Calculated properties

crystal & symmetry & system & functional & energy of the first peak relative to the first inflection point [eV] \\
\hline
orthorhombic (SF3)(BF4) (trifluorosulfonium tetrafluoroborate) & Pnma & element: S, hole: whole & r²SCAN & 0.5 \\